Computed values

- monoclinic GaAl3As2SbP [Pm]: MS2 (remark: doubtful: it includes the strain energy of another functional's geometry) energy of mixing from GaAl3As2Sb2 and GaAl3As2P2 in the Pm structure 11.60 meV/atom